DFT results

clean NiAl(110), surface Ni atom (bonded to 6 Al and 4 Ni, and to Br of the adsorbate; 0.2 Å below the adsorbate-free surface's top heavy atom; one of 2 alike) beside reacted SiBr4 (split into Br3Si (on Al and Ni) and Br (on Al and Ni)), adsorption density 1.08 nm⁻²
functional: PBEsol ΔSCF on r2SCAN+rVV10 geometries
remark: its lab check passed, but had no case like this; other products may be lower
Ni 2p3/2 binding energy (referenced to the Fermi level, calibrated to one measured line): 852.52 eV
Ni 2p3/2 CLS relative to the substrate component: -0.35 eV

bare Pnma-NiSi(010) (shortest cell edge along b), surface Ni atom (bonded to 5 Si, and to Cl and Ti of the adsorbate; 0.3 Å above the adsorbate-free surface's top heavy atom) beside reacted TiCl4 (split into Cl3Ti (on Ni and Si) and Cl (on Si)), adsorption density 0.89 nm⁻²
functional: RPBE ΔSCF on r2SCAN+rVV10 geometries
remark: its lab check passed, but had no case like this; the thin slab distorts; the surface is metastable, as it has a lower form; its calibration, in a metal, may not carry over; other products may be lower
Ni 2p3/2 binding energy (referenced to the Fermi level, calibrated to one measured line): 852.75 eV